| compound | case | functional | remark | result |
|---|---|---|---|---|
| β-Si3N4(0001) surface with 6.0 NH2/nm² and 6.0 NH/nm² | reaction N-H* + Ir(acac)3 → N-Ir(acac)2* + Hacac (first ligand exchange), cell cross-section 1.50 nm² parallel to the surface | rev-vdW-DF2//r²SCAN+rVV10 | r2SCAN+rVV10 missed its lab check on barriers | activation barrier from the adsorbed state 1.86 eV; reverse barrier height with respect to an intermediate 1.37 eV; E_a,overall incl. desorption (largest energy increase from any state to a later one) 1.86 eV |
| clean NiAl(110) surface | O atom (in CO; bonded to C) of reacted W(CO)6 (split into C5O5W (on Al and Ni) and CO (on Ni)), areal coverage of 1.08 per square nanometer | r²SCAN+rVV10 | other products may be lower | length of the O–C bond 1.15 Å; height along the surface normal, measured from the adsorbate-free slab's topmost heavy atom 2.9 Å |
| clean Ir(111) | O atom (in MoO2; bonded to Mo, and to Ir of the surface) of the adsorbed product of the step MoO2Cl* → MoO2* + Cl* (earlier: MoO2Cl2 dissociates at its bond to Cl), areal coverage of 0.98 per square nanometer | r²SCAN ΔSCF on r²SCAN+rVV10 geometries | its lab check passed, but had no case like this; the product may have lower forms | O 1s BE (vs. E_F, one-point calibration to experiment) 529.48 eV |
| SrTiO3 perovskite | (111) film at +0.5% biaxial strain, space group Cc, pseudocubic axes a ≤ b ≤ c | LDA | not checked against measurements; functionals disagree on how polar it is; the cell is polar, so this may be a frozen ferroelectric's response; omits the quantum motion that keeps real SrTiO3 non-polar | formal-charge ionic polarization 4.5 μC/cm² |